Simulation summary

LiCo₃O₆ (C2/m, no. 12), (001) surface; r2SCAN; ionization potential (IP) 5.2 eV
wurtzite gallium arsenide, (101̄0) surface; r2SCAN; ionization potential (IP) 5.1 eV [experimental value: GaAs (phase not stated): ionisation energy = 5.47 eV (photothreshold)]
Ge₂WN₄ (P6₃/mmc, no. 194), (0001) surface; r²SCAN+rVV10; ionization potential (IP) 5.2 eV
Na₂ThP₂ (P3̄m1, no. 164), (0001) surface; r2SCAN; ionization potential (IP) 2.5 eV
ordered Mg₀.₅Zn₀.₅AlAsTe (Pmc2₁, no. 26), (010) surface; r2SCAN; ionization potential (IP) 5.4 eV
ordered MgSiAs₁.₅P₀.₅ (C2, no. 5), (301̄) surface; r2SCAN; ionization potential (IP) 5.4 eV
ZrMo3O8 (P3m1), (11-20) surface; r2SCAN; ionization potential (IP) 5.0 eV
La₂AlRhO₆ (P2₁/c, no. 14), (112̄) surface; r2SCAN; ionization potential (IP) 5.2 eV
CuZn₂InO₄ (P3̄m1, no. 164), (101̄0) surface; r2SCAN; ionization potential (IP) 4.7 eV
ordered Sn₀.₇₅Ge₀.₂₅O₂ (P2/m, no. 10), (201̄) surface; r2SCAN; ionization potential (IP) 7.8 eV
Li₄ZnWO₆ (C2/m, no. 12), (010) surface; r2SCAN; ionization potential (IP) 5.4 eV
Rb₂HgCd₂Te₄ (Ibam, no. 72), (001) surface; r²SCAN+rVV10; ionization potential (IP) 3.2 eV
PbSbTeSeI (P321, no. 150), (0001) surface; r²SCAN+rVV10; ionization potential (IP) 5.7 eV
In₂SbSeS (P3̄m1, no. 164), (0001) surface; r²SCAN+rVV10; ionization potential (IP) 5.0 eV
Ba₂CuInS₄ (I4̄, no. 82), (100) surface; r2SCAN; ionization potential (IP) 4.7 eV
magnesium orthotitanate (P4₁22, no. 91), (110) surface; r2SCAN; ionization potential (IP) 6.2 eV